Relaxed structures from a DFT study of these cases:
- an O vacancy with added N near the interface of amorphous ZrO2 on amorphous Al2O3
- an O vacancy near the interface of amorphous ZrO2 on amorphous Al2O3

They can include metastable forms and reference structures, such as a clean host or a free molecule. Learned potentials proposed many of the starting structures, and made any amorphous part.

A periodic cell (Al52NO157Zr40, net moment 1 μB), relaxed in r2SCAN:
250
Lattice="11 0 0 0 11 0 0 0 23.5601" pbc="T T T"
O 0.717 4.518 0.106
Zr 0.022 6.549 0.182
Zr 1.115 9.48 0.321
Zr 4.618 2.246 0.43
O 2.316 0.151 0.498
O 9.607 3.091 0.509
O 3.838 5.368 0.491
O 6.981 7.193 0.518
Zr 8.106 1.794 0.8
O 9.907 8.191 1.001
Zr 7.939 8.879 1.036
Zr 4.423 10.001 1.03
O 1.393 7.628 1.441
O 4.326 7.739 1.426
O 8.527 10.919 1.372
O 0.848 1.936 1.626
O 7.446 4.941 1.585
O 6.232 9.789 1.771
Zr 5.394 5.744 1.907
O 4.302 1.032 1.984
O 4.993 3.634 2.029
O 10.199 5.775 2.087
Zr 10.992 3.793 2.158
O 0.59 9.946 2.261
O 6.923 1.604 2.547
O 3.186 9.814 2.646
Zr 2.02 0.596 2.749
Zr 10.631 8.148 2.94
O 1.646 4.309 3.017
O 8.47 8.961 3.091
Zr 2.959 7.864 3.23
Zr 8.325 5.335 3.391
O 3.941 6.089 3.368
O 6.672 6.684 3.358
Zr 7.399 10.78 3.409
Zr 5.173 2.328 3.603
O 9.525 3.585 3.614
O 1.197 7.043 3.953
O 3.27 1.579 4.104
O 9.029 0.698 4.228
O 6.969 3.923 4.215
O 9.43 6.972 4.329
O 0.959 0.738 4.464
O 6.075 9.586 4.465
Zr 2.707 4.879 4.586
O 4.435 3.85 4.733
O 10.96 9.035 4.831
Zr 7.484 7.945 4.873
O 6.476 1.45 5.13
Zr 8.35 2.497 5.051
O 3.43 8.375 5.1
Zr 10.384 10.82 5.543
O 1.742 3.353 5.609
O 7.557 5.988 5.702
O 8.531 9.556 5.711
Zr 0.118 7.147 5.797
Zr 2.335 1.383 5.981
Zr 5.866 4.742 6.001
O 1.699 5.855 6.12
Zr 4.778 9.419 6.139
O 4.172 0.391 6.262
O 10.051 1.962 6.287
O 10.225 5.394 6.435
O 4.216 5.909 6.446
O 6.459 8.271 6.628
O 7.76 3.499 6.719
O 1.311 10.832 6.769
O 4.907 3.228 7.192
Zr 0.718 4.12 7.214
Zr 5.777 1.359 7.43
O 1.038 8.03 7.392
O 7.797 0.757 7.592
Zr 8.476 5.329 7.595
O 9.946 10.431 7.593
Zr 2.903 6.858 7.675
Zr 7.855 9.529 7.652
O 1.605 2.337 7.902
O 8.948 7.524 7.893
O 3.715 8.728 7.945
O 5.834 10.302 7.939
O 6.421 5.29 7.997
Zr 9.522 1.596 8.257
O 10.011 3.734 8.418
Zr 0.749 9.831 8.443
O 1.554 5.428 8.527
O 3.97 0.979 8.838
Zr 5.099 4.171 9.036
O 6.178 2.355 9.226
O 4.081 6.036 9.387
O 0.013 0.749 9.513
Zr 4.307 10.052 9.513
O 8.611 5.571 9.623
O 8.459 9.5 9.646
Zr 2.256 1.764 9.773
O 3.217 3.64 9.79
O 2.188 10.42 9.813
Zr 9.426 7.496 9.954
O 8.927 2.179 10.124
O 5.822 8.48 10.133
O 0.064 8.714 10.052
O 2.278 7.412 10.267
Zr 2.113 5.339 10.492
O 0.82 3.712 10.64
Zr 9.631 4.055 10.624
O 5.79 10.932 10.71
Zr 4.462 7.292 11.021
Zr 5.683 1.875 11.147
O 5.661 4.016 11.054
O 10.675 6.085 11.096
Zr 7.262 9.646 11.252
O 3.741 1.606 11.435
O 3.679 9.135 11.438
Zr 10.169 0.836 11.451
O 8.379 7.831 11.614
Zr 1.568 8.961 11.565
O 1.308 1.429 11.746
O 8.173 0.42 11.963
O 8.303 4.462 12.18
O 3.257 5.927 12.187
O 10.194 2.703 12.275
Al 6.577 4.813 12.276
N 6.147 6.623 12.255
O 10.94 10.106 12.307
Al 0.899 3.158 12.363
Al 2.765 1.226 12.893
Al 10.806 6.288 12.87
O 6.478 2.165 12.99
O 1.165 7.469 13.025
O 0.702 4.78 13.203
Al 7.592 7.396 13.209
O 7.086 9.172 13.261
O 2.123 10.484 13.401
O 2.246 2.901 13.534
Al 8.121 1.38 13.553
O 9.154 6.353 13.716
O 4.271 0.652 13.818
Al 2.783 6.613 13.794
O 9.809 0.742 13.888
O 6.65 4.646 14.056
O 3.572 8.215 14.15
Al 0.325 10.691 14.059
Al 8.44 4.587 14.152
Al 5.622 1.563 14.431
Al 3.591 10.034 14.428
O 8.674 2.855 14.482
O 4.42 5.897 14.638
O 7.037 0.526 14.781
Al 1.546 4.094 14.826
Al 6.883 9.76 14.906
O 6.795 7.333 14.958
O 0.866 1.214 15.067
Al 10.242 2.14 15.096
O 1.981 5.837 15.241
Al 4.932 7.565 15.183
Al 5.425 4.644 15.306
O 10.832 9.659 15.408
O 10.853 3.854 15.494
O 5.2 9.519 15.458
O 5.218 2.847 15.584
O 8.243 9.201 15.884
O 8.444 5.23 15.979
O 3.071 10.811 15.953
Al 8.223 7.332 16.113
Al 2.19 1.347 16.217
O 2.397 3.2 16.162
O 9.993 7.099 16.404
O 9.675 1.25 16.522
Al 10.254 5.201 16.613
Al 9.352 10.45 16.554
Al 0.067 8.472 16.692
O 4.319 7.367 16.843
Al 2.271 6.265 16.982
O 5.856 4.915 17.063
Al 4.349 10.313 17.174
Al 5.505 2.421 17.344
O 1.638 7.934 17.339
O 5.3 0.744 17.469
Al 7.643 4.687 17.513
O 0.721 5.529 17.55
O 7.249 2.872 17.555
O 7.365 7.156 17.684
O 8.033 0.014 17.805
Al 8.529 1.69 17.75
O 10.361 9.709 17.828
O 2.452 1.552 17.93
Al 2.513 3.395 17.955
Al 5.617 7.626 17.988
O 9.576 4.387 18.112
O 3.179 5.186 18.072
O 5.541 9.35 18.192
O 2.978 10.082 18.395
O 4.38 3.166 18.575
Al 4.883 4.983 18.621
Al 2.132 8.67 18.875
Al 6.887 10.262 18.866
O 1.141 3.562 19.13
Al 0.13 5.072 19.225
O 9.151 2.063 19.328
O 7.61 5.134 19.264
O 5.301 6.586 19.344
Al 2.655 0.522 19.438
Al 8.029 6.976 19.442
Al 10.676 10.381 19.435
O 0.832 0.64 19.74
O 9.758 6.858 19.652
O 7.68 8.87 19.659
Al 8.799 3.842 19.773
O 0.683 8.994 19.853
O 1.111 6.233 20.222
O 3.038 7.922 20.167
O 6.679 0.434 20.257
Al 0.951 2.319 20.374
O 5.314 4.428 20.426
O 2.708 2.015 20.467
Al 3.94 3.223 20.574
Al 0.009 7.565 20.62
O 9.427 10.78 20.585
Al 8.248 1.277 20.699
O 10.234 4.246 20.739
O 3.715 10.658 20.758
O 7.8 3.029 21.023
Al 2.687 6.317 21.017
Al 5.759 6.068 21.119
O 7.275 6.988 21.145
Al 3.95 8.916 21.347
Al 5.255 0.305 21.432
O 2.958 4.542 21.352
Al 7.228 8.722 21.354
O 5.03 2.225 21.584
O 5.643 9.382 21.654
Al 6.351 3.452 21.822
O 4.374 6.947 21.889
O 0.412 2.41 22.084
O 0.083 8.082 22.323
Al 9.468 10.625 22.341
O 8.417 1.02 22.477
Al 10.322 3.86 22.545
O 6.41 5.065 22.532
O 8.337 9.292 22.588
O 2.014 6.404 22.735
O 9.39 5.507 22.937
O 3.139 8.894 23.034
Al 2.491 4.553 23.124
O 0.021 10.956 23.053
O 5.096 0.352 23.218
O 2.745 2.78 23.431
Al 1.253 1.537 23.457
O 6.55 2.716 23.491
Al 7.726 5.688 23.519
Al 3.514 7.092 23.512

A periodic cell (Al52NO157Zr40, charge +3, net moment 2 μB), relaxed in r2SCAN:
250
Lattice="11 0 0 0 11 0 0 0 23.5601" pbc="T T T"
O 0.685 4.502 0.146
Al 3.251 7.131 0.116
Zr 10.992 6.552 0.159
Zr 4.605 2.241 0.432
Zr 1.101 9.457 0.378
O 9.598 3.082 0.536
O 7.036 7.259 0.481
O 2.308 0.137 0.585
O 3.704 5.406 0.57
Zr 8.124 1.769 0.849
O 10.072 8.28 1.041
Zr 8.011 8.901 1.081
Zr 4.471 9.973 1.067
O 1.631 7.542 1.311
O 4.353 7.768 1.438
O 8.581 10.914 1.445
O 7.424 4.991 1.56
O 0.841 1.926 1.665
O 6.298 9.808 1.794
Zr 5.345 5.78 1.86
O 4.337 1.056 1.998
O 4.991 3.655 2.006
Zr 0.004 3.781 2.149
O 10.198 5.854 2.108
O 0.749 9.808 2.393
O 6.976 1.603 2.639
O 3.327 9.849 2.749
Zr 2.08 0.577 2.76
O 1.645 4.317 3.018
Zr 10.64 8.051 3.03
O 8.501 8.918 3.122
Zr 8.303 5.338 3.342
Zr 2.968 7.918 3.279
O 3.951 6.139 3.386
O 6.659 6.702 3.357
Zr 7.436 10.752 3.476
Zr 5.192 2.358 3.579
O 9.497 3.6 3.568
O 1.23 7.055 3.956
O 3.342 1.517 4.142
O 9.084 0.754 4.177
O 6.948 3.925 4.206
O 0.973 0.759 4.445
O 9.391 6.943 4.386
O 6.023 9.551 4.47
Zr 2.68 4.957 4.555
O 4.405 3.87 4.703
Zr 7.458 7.925 4.85
O 10.888 8.966 4.946
Zr 8.356 2.51 4.995
O 6.471 1.453 5.204
O 3.417 8.347 5.229
Zr 10.41 10.837 5.478
O 1.803 3.356 5.585
O 8.432 9.716 5.6
O 7.507 5.984 5.702
Zr 2.358 1.39 5.953
Zr 5.824 4.726 5.967
Zr 10.952 7.136 5.987
O 1.629 5.868 6.135
Zr 4.79 9.434 6.154
O 10.057 1.961 6.268
O 10.211 5.176 6.285
O 4.154 0.403 6.41
O 4.192 5.899 6.417
O 7.741 3.471 6.709
O 6.514 8.301 6.662
O 1.312 10.832 6.721
Zr 0.77 4.093 7.139
O 4.88 3.261 7.213
Zr 5.807 1.429 7.403
O 1.119 8.068 7.418
Zr 8.485 5.297 7.451
Zr 7.845 9.654 7.548
O 7.804 0.78 7.636
Zr 2.901 6.885 7.597
O 9.368 7.402 7.595
O 9.945 10.447 7.567
O 1.645 2.293 7.895
O 6.439 5.317 7.986
O 3.796 8.701 8.024
O 5.861 10.34 7.979
Zr 9.567 1.57 8.212
O 10.098 3.679 8.396
Zr 0.787 9.869 8.382
O 1.516 5.443 8.526
Zr 5.129 4.243 9.031
O 4.168 1.08 9.078
O 6.266 2.482 9.21
O 4.022 6.05 9.366
O 0.012 0.744 9.534
O 8.725 5.614 9.47
O 8.38 9.208 9.501
Zr 4.336 10.075 9.51
O 3.228 3.617 9.744
O 2.229 10.516 9.704
Zr 2.175 1.764 9.811
Zr 9.551 7.481 9.827
O 0.102 8.735 10.021
O 8.946 2.191 10.091
O 2.253 7.4 10.329
Zr 9.757 4.058 10.386
Zr 2.132 5.266 10.422
O 5.835 8.351 10.37
O 0.878 3.609 10.595
O 5.825 10.859 10.805
Zr 5.436 1.796 10.909
O 10.733 5.989 11.039
Zr 4.236 7.328 10.986
O 5.415 4.007 11.152
Zr 7.33 9.549 11.216
O 3.59 9.203 11.407
Zr 10.123 0.913 11.454
O 3.553 1.553 11.484
Zr 1.496 9.003 11.595
O 7.864 4.845 11.732
O 8.708 7.868 11.692
N 7.218 5.95 11.818
O 8.223 0.277 11.948
O 1.15 1.443 11.86
O 10.059 2.955 12.205
O 3.348 5.942 12.205
O 10.876 10.117 12.285
Al 0.835 3.186 12.388
Al 6.418 3.955 12.533
O 6.613 2.238 12.651
Al 10.877 6.24 12.803
Al 2.673 1.231 12.981
O 1.159 7.476 13.011
O 0.83 4.813 13.174
Al 7.88 7.32 13.23
O 7.02 8.941 13.171
O 2.052 10.463 13.392
Al 8.025 1.373 13.466
O 2.169 2.88 13.587
O 9.245 6.104 13.667
O 9.798 0.852 13.79
Al 2.789 6.586 13.806
O 4.182 0.665 13.909
Al 0.255 10.703 14.032
O 6.763 4.679 14.074
O 3.569 8.191 14.125
Al 3.505 9.99 14.402
O 8.584 2.844 14.459
Al 8.536 4.586 14.483
O 6.964 0.468 14.606
O 4.487 5.933 14.64
Al 6.879 9.694 14.776
Al 1.523 4.082 14.852
O 6.907 7.255 14.914
Al 5.404 1.25 15.008
O 0.796 1.187 15.103
Al 10.181 2.136 15.085
Al 4.951 7.593 15.194
Al 5.494 4.716 15.338
O 2.014 5.809 15.262
O 10.727 3.926 15.419
O 5.21 9.512 15.373
O 10.746 9.668 15.376
O 5.245 2.96 15.502
O 8.189 9.231 15.856
O 2.949 10.677 15.954
O 8.416 5.257 16.119
O 2.29 3.146 16.201
Al 8.19 7.405 16.222
Al 2.121 1.272 16.26
O 9.968 7.125 16.398
O 9.577 1.254 16.493
Al 9.305 10.453 16.565
Al 10.23 5.233 16.69
Al 0.066 8.503 16.677
O 5.188 0.865 16.801
O 4.408 7.471 16.869
Al 2.22 6.237 17.009
O 5.872 4.889 17.115
Al 4.31 10.285 17.126
Al 5.477 2.554 17.285
O 1.635 7.929 17.32
O 7.224 2.836 17.571
Al 7.641 4.636 17.617
O 0.699 5.51 17.572
O 8.003 -0.001 17.849
Al 8.511 1.673 17.804
O 7.347 7.228 17.762
O 10.348 9.732 17.814
O 2.516 1.492 17.947
Al 2.527 3.347 17.979
O 3.191 5.176 18.048
O 9.566 4.351 18.149
Al 5.626 7.742 18.084
O 5.593 9.513 18.186
O 3.022 10.063 18.412
O 4.388 3.143 18.568
Al 4.875 5.023 18.667
Al 2.145 8.651 18.877
Al 6.992 10.206 19.011
O 1.151 3.527 19.134
Al 0.152 5.035 19.267
O 7.607 5.113 19.322
O 9.122 2.066 19.372
O 5.307 6.632 19.39
Al 10.682 10.375 19.442
Al 2.659 0.485 19.491
Al 8 6.934 19.537
O 0.837 0.633 19.75
O 9.734 6.833 19.675
Al 8.817 3.84 19.844
O 7.649 8.793 19.794
O 0.678 8.98 19.82
O 1.13 6.243 20.17
O 3.044 7.918 20.174
O 6.674 0.447 20.287
Al 0.965 2.307 20.411
O 5.289 4.445 20.43
O 2.723 2.002 20.479
Al 3.937 3.221 20.628
Al 0.008 7.552 20.605
O 9.413 10.769 20.575
Al 8.246 1.285 20.763
O 10.271 4.238 20.765
O 3.716 10.631 20.788
Al 2.675 6.318 21.041
O 7.83 3.051 21.111
Al 5.666 6.068 21.212
O 7.25 6.901 21.255
O 2.944 4.53 21.37
Al 3.929 8.871 21.416
Al 5.247 0.276 21.471
Al 7.205 8.636 21.505
O 5.04 2.226 21.614
O 5.633 9.356 21.711
Al 6.359 3.437 21.895
O 4.286 6.951 21.965
O 0.406 2.393 22.11
O 0.041 8.076 22.301
Al 9.503 10.603 22.335
O 8.441 0.988 22.517
Al 10.313 3.837 22.577
O 6.29 5.042 22.627
O 8.38 9.278 22.628
O 1.911 6.355 22.683
O 9.37 5.491 22.938
Al 2.45 4.541 23.141
O 3.075 8.915 23.063
O 0.042 10.949 23.073
O 5.08 0.34 23.242
O 2.726 2.766 23.439
Al 1.242 1.514 23.493
O 6.564 2.672 23.537
Al 7.693 5.722 23.477

A periodic cell (Al52NO157Zr40, charge +1), relaxed in r2SCAN:
250
Lattice="11 0 0 0 11 0 0 0 23.5601" pbc="T T T"
O 0.704 4.506 0.149
Al 3.265 7.135 0.109
Zr 0.008 6.558 0.16
Zr 4.622 2.24 0.436
Zr 1.113 9.464 0.395
O 9.611 3.085 0.533
O 7.085 7.277 0.461
O 2.315 0.144 0.587
O 3.715 5.406 0.559
Zr 8.136 1.771 0.848
O 10.098 8.287 1.047
Zr 8.035 8.924 1.089
Zr 4.488 9.974 1.069
O 1.663 7.543 1.281
O 4.375 7.762 1.431
O 8.624 10.922 1.402
O 7.421 4.99 1.571
O 0.86 1.94 1.672
O 6.317 9.828 1.791
Zr 5.332 5.771 1.885
O 4.344 1.054 2
O 4.992 3.65 2.006
O 10.215 5.861 2.103
Zr 0.012 3.802 2.17
O 0.761 9.803 2.401
O 6.97 1.592 2.6
O 3.329 9.851 2.727
Zr 2.09 0.586 2.775
O 1.622 4.321 3.084
Zr 10.633 8.039 3.052
O 8.506 8.929 3.126
O 6.651 6.708 3.345
Zr 2.966 7.911 3.268
Zr 8.272 5.324 3.375
O 3.938 6.121 3.387
Zr 7.423 10.762 3.523
Zr 5.199 2.357 3.591
O 9.489 3.601 3.568
O 1.233 7.058 3.934
O 9.113 0.752 4.148
O 3.329 1.546 4.138
O 6.925 3.899 4.204
O 9.371 6.926 4.38
O 0.993 0.754 4.474
O 6.022 9.51 4.457
Zr 2.67 4.979 4.631
O 4.396 3.866 4.712
Zr 7.452 7.924 4.856
Zr 8.354 2.491 5
O 10.863 8.962 4.956
O 6.518 1.373 5.122
O 3.417 8.353 5.177
Zr 10.409 10.847 5.493
O 1.821 3.371 5.648
O 8.4 9.756 5.585
O 7.464 5.956 5.681
Zr 2.372 1.387 5.988
Zr 5.785 4.702 6.013
Zr 10.895 7.155 6.042
O 1.591 5.893 6.177
Zr 4.777 9.398 6.165
O 4.183 0.37 6.319
O 10.032 1.949 6.273
O 10.189 5.171 6.287
O 4.142 5.87 6.449
O 7.724 3.448 6.694
O 6.517 8.274 6.658
O 1.342 10.82 6.755
O 4.86 3.175 7.213
Zr 0.732 4.095 7.2
Zr 8.462 5.281 7.438
O 1.094 8.072 7.447
Zr 5.764 1.343 7.469
O 9.31 7.463 7.489
Zr 7.852 9.631 7.555
O 9.948 10.444 7.551
O 7.793 0.767 7.66
Zr 2.847 6.871 7.697
O 1.55 2.272 7.905
O 6.41 5.215 8.009
O 3.764 8.695 7.983
O 5.851 10.293 7.971
Zr 9.554 1.584 8.242
O 10.01 3.707 8.421
Zr 0.768 9.868 8.423
O 1.494 5.427 8.556
O 4.006 0.958 8.931
Zr 5.088 4.119 9.074
O 6.193 2.342 9.281
O 8.738 5.695 9.394
O 4.097 5.976 9.388
O 10.995 0.715 9.539
O 8.43 9.287 9.511
Zr 4.316 9.985 9.565
O 3.138 3.601 9.71
Zr 2.211 1.744 9.8
Zr 9.515 7.502 9.91
O 2.195 10.395 9.85
O 0.129 8.682 10.02
O 8.928 2.188 10.108
O 2.327 7.357 10.22
O 5.856 8.426 10.16
Zr 9.59 4.123 10.471
Zr 2.121 5.302 10.483
O 0.78 3.703 10.618
O 5.783 10.843 10.784
Zr 4.579 7.133 10.994
Zr 5.575 1.793 11.132
O 5.273 3.887 11.145
O 10.66 6.033 11.081
Zr 7.316 9.576 11.203
O 3.714 8.995 11.446
Zr 10.127 0.908 11.467
O 3.618 1.514 11.461
Zr 1.596 8.942 11.533
O 7.786 4.964 11.638
O 8.664 7.905 11.681
O 1.173 1.489 11.819
O 8.168 0.335 11.952
N 6.6 6.113 11.966
O 10.019 2.927 12.242
O 3.316 5.955 12.211
O 10.932 10.13 12.251
Al 0.796 3.217 12.369
Al 6.376 4.284 12.458
O 6.684 2.444 12.711
Al 10.816 6.264 12.841
Al 2.691 1.261 12.947
O 1.154 7.463 13.005
Al 7.681 7.186 13.071
O 6.916 8.927 13.118
O 0.765 4.823 13.202
O 2.1 10.483 13.356
Al 8.041 1.462 13.482
O 2.171 2.915 13.551
O 9.173 6.123 13.672
O 9.809 0.842 13.794
Al 2.767 6.617 13.797
O 4.213 0.701 13.897
Al 0.288 10.696 13.997
O 6.733 4.622 14.176
O 3.544 8.203 14.188
Al 3.528 10.008 14.387
O 8.635 2.858 14.531
Al 8.468 4.598 14.455
O 6.971 0.477 14.576
O 4.449 5.922 14.673
Al 6.883 9.671 14.73
Al 1.529 4.096 14.836
O 6.833 7.307 14.947
Al 5.423 1.25 15.033
O 0.833 1.192 15.073
Al 10.222 2.141 15.09
Al 4.948 7.584 15.203
O 1.993 5.827 15.26
Al 5.453 4.693 15.357
O 5.213 9.546 15.382
O 10.789 9.679 15.367
O 10.79 3.901 15.472
O 5.199 2.941 15.566
O 8.213 9.243 15.813
O 2.977 10.703 15.941
O 8.438 5.271 16.116
Al 2.15 1.289 16.236
O 2.325 3.159 16.185
Al 8.195 7.402 16.164
O 9.984 7.131 16.38
O 9.629 1.247 16.503
Al 9.328 10.453 16.533
Al 10.248 5.229 16.671
Al 0.079 8.502 16.66
O 5.227 0.845 16.836
O 4.401 7.497 16.886
Al 2.227 6.245 16.997
O 5.877 4.898 17.13
Al 4.344 10.261 17.098
Al 5.488 2.534 17.316
O 1.645 7.936 17.317
O 7.239 2.839 17.581
Al 7.65 4.648 17.6
O 0.709 5.525 17.578
O 7.378 7.243 17.746
O 8.022 0.006 17.832
Al 8.538 1.678 17.788
O 10.355 9.726 17.802
O 2.522 1.505 17.934
Al 2.531 3.358 17.964
O 3.203 5.179 18.039
O 9.585 4.353 18.148
Al 5.654 7.738 18.068
O 5.615 9.504 18.192
O 3.043 10.068 18.395
O 4.393 3.144 18.592
Al 4.886 5.031 18.666
Al 2.165 8.658 18.865
Al 7.015 10.209 18.993
O 1.164 3.534 19.134
Al 0.157 5.045 19.26
O 7.627 5.126 19.308
O 9.146 2.067 19.361
O 5.322 6.639 19.384
Al 10.692 10.376 19.427
Al 2.675 0.49 19.47
Al 8.027 6.948 19.514
O 0.851 0.634 19.735
O 9.761 6.832 19.672
Al 8.83 3.845 19.827
O 7.693 8.811 19.785
O 0.697 8.985 19.812
O 1.149 6.243 20.168
O 3.056 7.924 20.169
O 6.691 0.449 20.272
Al 0.979 2.306 20.405
O 5.306 4.455 20.43
O 2.734 1.997 20.476
Al 3.953 3.218 20.607
Al 0.032 7.557 20.602
O 9.437 10.779 20.573
Al 8.261 1.291 20.746
O 10.278 4.239 20.766
O 3.735 10.633 20.774
Al 2.696 6.318 21.033
O 7.827 3.053 21.079
Al 5.694 6.077 21.202
O 7.269 6.916 21.226
O 2.961 4.527 21.358
Al 3.95 8.876 21.408
Al 5.264 0.28 21.46
Al 7.235 8.646 21.495
O 5.056 2.226 21.595
O 5.656 9.36 21.693
Al 6.369 3.445 21.883
O 4.306 6.953 21.955
O 0.425 2.399 22.107
O 0.054 8.075 22.297
Al 9.515 10.623 22.338
O 8.454 1.009 22.499
Al 10.329 3.842 22.581
O 6.325 5.053 22.612
O 8.4 9.292 22.621
O 1.929 6.353 22.669
O 9.385 5.491 22.942
Al 2.464 4.542 23.129
O 3.098 8.922 23.055
O 0.059 10.955 23.07
O 5.088 0.34 23.232
O 2.744 2.768 23.435
Al 1.255 1.521 23.501
O 6.572 2.679 23.522
Al 7.712 5.721 23.499
